Compound	Space group	Case	Theory	Remark	Result
titanium tungsten oxide TiWO<sub>5</sub>	Amm2	+2.4% biaxial strain parallel to (001), zero out-of-plane strain	vdW-DF-C09	-	energy relative to the unstrained cell 27.14 meV/atom; mean in-plane stress, positive in tension 13.15 GPa
CsFe3F10	Pma2	-	PBE+U	-	volume 14 Å³ per atom
Ga<sub>2</sub>Al<sub>2</sub>SbPAs<sub>2</sub>	Aem2	-4.5% biaxial strain parallel to (010), zero out-of-plane strain	r²SCAN	-	hole mass (harmonic mean over directions) 0.222 m_e; energy relative to the unstrained cell 58.97 meV/atom; mean in-plane stress, positive in tension -9.656 GPa
zinc-blende GaSb	F-43m	-1% biaxial strain in the (001) plane	LDA	-	volume 28 Å³ per atom
lithium cadmium carbide LiCdC<sub>12</sub>	P6/mmm	-	GGA-PBE	doubtful	volume 14 Å³ per atom
vanadium(III) oxide chloride (VOCl)	-	two-dimensional (2D) nanosheet	r²SCAN	-	ionization potential 5.8 eV
Ga<sub>3</sub>PAs<sub>2</sub>	Cc	-	GLLB-SC	-	hole mass (harmonic mean over directions) 0.159 m_e
barium zirconium lead oxide Ba<sub>2</sub>ZrPbO<sub>6</sub>	Fm-3m	-	r²SCAN	-	volume 15 Å³ per atom
hexagonal barium zirconium selenide	-	at 3 GPa	GGA-PBE	-	volume 27 Å³ per atom
chromium manganese oxide CrMn<sub>3</sub>O<sub>8</sub>	C2/m	under uniaxial strain of +0.8% in the [001] direction	GGA-PBE	-	density of states within about 0.4 eV of the Fermi level 0.292 states/eV per atom; spin polarisation near the Fermi level -44.60 %; largest spin moment on one atom 2.529 μB; energy relative to the unstrained cell 0.170 meV/atom; uniaxial stress, positive in tension 0.759 GPa
Fe<sub>5</sub>Co<sub>2</sub>MnNi<sub>2</sub> intermetallic	P4/mmm	at 6 GPa	MACE-MPA-0 (machine-learned potential)	-	volume 11 Å³ per atom
WN	P-6m2	on the lattice of TaN	GGA-PBE	-	elastic constant C13 197.3 GPa; elastic constant C33 592.9 GPa; elastic constant C44 74.59 GPa